1. Sc2ZrCo [Pnma]: r2SCAN meta-GGA theoretical density 4.94 g/cm3, formation energy ΔEcp relative to the most competing phases 49 meV per atom, crystal binding energy relative to isolated atoms 4.74 eV per atom, density of states at the Fermi level 1.02 per eV per atom
2. Cd₄Te₃Se [P-43m, #215]: HSE06 with spin-orbit coupling where it matters, at 300 K hole density-of-states effective mass (HSE06) 0.86 m_0
3. KCaCl₃ (potassium calcium chloride) [Pnma, #62]: r2SCAN+rVV10 compression modulus 27 GPa
4. V₄Ga₂N [I4₁/amd, #141], (100) slab: r2SCAN meta-GGA specific surface energy 1.78 J/m2
5. Nb₇Ga₂₄Pb [P4/mmm, #123]: r2SCAN meta-GGA theoretical density 8.03 g/cm3, formation energy ΔEcp relative to the most competing phases 114 meV per atom, crystal binding energy relative to isolated atoms 3.82 eV per atom, density of states at the Fermi level 0.24 per eV per atom
6. BiB₃O₆ (bismuth triborate) [Pca2₁, #29]: r2SCAN meta-GGA ΔEf -2.31 eV per atom
7. HfZr3S6 [C2/m]: r2SCAN+rVV10 G-modulus 54 GPa, E-modulus 134 GPa
8. La₂Cu₂In [P4/mbm, #127]: r2SCAN meta-GGA magnetization M 0.00 μ_B/atom
9. SmOF [R-3m]: HSE06 hybrid DFT (remark: 4f levels left out) theoretical minimum direct energy gap 6.24 eV, theoretical Eg^SOC 6.22 eV
10. MnCo₂ [P-3m1, #164], Pᵢ center: r2SCAN meta-GGA binding energy for single-P insertion -1.20 eV, effective volume of one added phosphorus atom 18.1 Å³, net cell magnetic moment change ΔM for one added P atom 0.27 μ_B
11. CaAu [Cmcm], (101) surface: r2SCAN meta-GGA work function Φ 2.98 eV
12. D03 Cu₃Al, (110) slab: RPBE H adsorption energy (RPBE) -0.10 eV, DFT-RPBE OH adsorption energy -0.31 eV, E_ads(H) − E_ads(OH) (RPBE) 0.21 eV
13. Na₁₅Ba₁₂AgAs₁₆ [Cm, #8]: r2SCAN+rVV10 magnetization M 0.00 μ_B/atom
14. ScNbNi₂Sn₂ [R3m, #160], (01-12) slab, spin-paired calculation: r2SCAN+rVV10 specific surface energy 2.04 J/m2
15. SrNi₂(AsO₄)₂ [I4₁cd, #110], neutral Va_O center, μ_O at the O-rich limit: r2SCAN+U E_f 2.91 eV
16. CeTh₂O₆ [Immm, #71]: HSE06 hybrid DFT theoretical band gap 3.49 eV
17. CdZnSn₂Sb₄ [I-4, #82], Pᵢ center: a hydrogen-like model (on r2SCAN+rVV10's band mass) (remark: a hydrogen-like estimate) acceptor transition level relative to the valence band maximum 0.01 eV, depth of the deepest CTL from the closest band edge 0.01 eV
18. 1T-hafnium disulfide [P-3m1, #164], (0001) slab: HSE06, as a correction to r2SCAN+rVV10 E_vac − E_VBM (HSE06) 6.76 eV, EA (HSE06) 5.00 eV
19. SrHf₁₅Ti₁₆Al₁₆ [P-3m1, #164]: r2SCAN meta-GGA ΔEf -0.28 eV per atom
20. Ag₂ZnSnSe₃S [Cm, #8]: r2SCAN+rVV10 theoretical density 5.56 g/cm3, formation energy ΔEcp relative to the most competing phases 48 meV per atom, crystal binding energy relative to isolated atoms 3.24 eV per atom
21. TaRu3Si2 [P4/mmm]: r2SCAN meta-GGA average volume per atom 13.4 Å³ per atom
22. Cu16MgCd7Sn8S32 [I-42m]: r2SCANh theoretical density 4.67 g/cm3, formation energy ΔEcp relative to the most competing phases -1 meV per atom
23. U₂O₂Te [I4/mmm, #139]: r2SCAN meta-GGA elongation of the Wulff shape 1, flatness of the Wulff polyhedron 1.28, weighted surface energy γ̄ (Wulff shape) 0.729 J/m2, 5 nm particle formation energy -2.570 eV per atom, Wulff crystal sphericity 0.93
24. Li₃Cu₈ [P-1, #2], (1-10) slab: r2SCAN meta-GGA (remark: on (1−10), with the saddle 0.67 eV below the gas) H₂O dissociation barrier starting from the gas-phase molecule at the r2SCAN level 0.00 eV
25. C₄S₂F₁₂ [P2₁/c, #14], (11-2) slab: r2SCAN+rVV10 specific surface energy 0.14 J/m2
26. Cd₁₅IrO₈Te₈ [P1, #1]: r2SCAN meta-GGA average volume per atom 23.0 Å³ per atom
27. GaAlN₂ [P3m1, #156]: the study of doping limits (r2SCAN, against HSE06's band edges) n-type pinning energy below the CBM -0.47 eV, lowest Fermi level attainable by p-type doping, referenced to the VBM 0.30 eV, larger of the n-type and p-type doping limits 0.30 eV
28. In₂SeS₂ [I4₁md, #109], (211) slab: r2SCAN+rVV10 (remark: perhaps lowered by a distortion) specific surface energy 0.56 J/m2
29. PdSiSe₃ [C2/m, #12]: r2SCAN meta-GGA average volume per atom 25.6 Å³ per atom
30. AgIn₅O₈ [F-43m, #216]: r2SCAN+rVV10 ΔEf -1.61 eV per atom
31. Pd3Tl2Se2 [R-3m], (0001) surface: the study of adsorption in HSE06 (starting from r2SCAN's structures) adsorption energy E_ads of OH calculated with the HSE06 hybrid functional 1.06 eV, HSE06 adsorption energy of O 2.37 eV, HSE06-calculated ΔE_O* − ΔE_OH* 1.31 eV
32. MgZrO₃ (magnesium zirconate) [R3c, #161]: evGW0 theoretical band gap 7.61 eV